DFT results

crystal; symmetry; method; mean O-site bond distance (CN = 4) [Å]
Hg2Ge2SeO; P21/m; DFT-PBEsol; 2.311